Simulation summary

DFT (PBEsol) predicts that TiTaGe₂ (Cmmm) has an E_form of -0.34 eV per atom.